Simulation summary

DD-PBE0 on HSE06 geometries gives Cl on O's site next to a vacancy of O in monoclinic ZrO2 (P21/c) (charge -2, spin 1/2, on the O site with 4 Zr at a mean 2.21 Å and the O site with 3 Zr at a mean 2.09 Å, about C1 symmetry, nucleus: Zr with 6 O at 2.06 to 2.26 Å, 3.47 Å from the atom with the most spin) (remark: hardly checked against measurements for such a metal; the orbital term is left out, and may be large; the isotropic part lacks core polarization) an axial ⁹¹Zr hyperfine coupling b (A∥ = a + 2b) of -4.33 MHz.